Simulation summary

formula & space group & system & theory & workfunction [eV] \\
\hline
Ti$_4$Ru$_5$Si(110) & P4/mmm & 8.6 Å film & hybrid DFT (HSE06) & 4.67 \\